Q: What does r2SCAN+U+rVV10 give for Cl6 Fe1 Ir1 in P-31c?
A: The largest spin moment within a sphere is 4.03 μB.

Task: estimate the r2SCAN+rVV10 result for Ba1 In2 S2 Se2 in Cccm.
Answer: distance to the next valence band 0.02 eV

Task: estimate the hybrid DFT (HSE06) result for Ce1 F1 H2 O2 in P21/m.
Answer: computed band gap 3.77 eV

Q: What does DFT (r2SCAN) give for Fe2 Pd3 in I4/mmm?
A: The site moments (Fe) is 3.29 μB.

Task: estimate the r2SCAN+rVV10 result for C3H5N in Pnma.
Answer: formation energy -0.06 eV/atom

Task: estimate the DFT (r2SCAN) result for Ag1 Ni2 Zn3 in P4/mmm.
Answer: mean Bader charge (Ni) -0.25 e, mean Bader charge (Ag) -0.20 e and mean Bader charge (Zn) 0.24 e

Task: estimate the DFT (r2SCAN) result for ordered Y5Ge1.5Si1.5 in P-62m.
Answer: formation energy -0.86 eV/atom

Q: What does DFT (r2SCAN) give for In5 Zr1 in P4/mmm?
A: The plasma frequency is 5.39 eV, the rms Fermi velocity is 7.58 ×10⁵ m/s, the resistivity times mean free path is 13.5 ×10⁻¹⁶ Ω m², the lowest plasma frequency is 4.81 eV, the highest plasma frequency is 5.66 eV and the resistivity times mean free path along best axis is 12.5 ×10⁻¹⁶ Ω m².

Task: estimate the DFT (r2SCAN) result for In3 Ru1 Sc1 in Pm-3m.
Answer: wavelength (dip in reflectance) 450 nm and reflectance (dip in reflectance) 46 %

Task: estimate the DFT (r2SCAN) result for O7 P2 Zr1 in Pnnm.
Answer: electrons per atom (filled shells, Zr 4d) 1.7, band centre from the valence band top (filled shells, Zr 4d) -4.10 eV, electrons per atom (filled shells, P 3p) 1.0, band centre from the valence band top (filled shells, P 3p) -5.43 eV, electrons per atom (filled shells, O 2p) 5.0 and band centre from the valence band top (filled shells, O 2p) -2.89 eV

Q: What does r2SCAN+U give for Ca2 Ni1 O6 W1 in C2/m?
A: The mean spins with what they induce (Ni) is 2 μB.

Task: estimate the DFT (r2SCAN) result for As4 Ca3 Cu3 O16 in P21/c.
Answer: nearest neighbours (As–O) 1.66 Å, nearest neighbours (Cu–O) 1.90 Å and nearest neighbours (Ca–O) 2.28 Å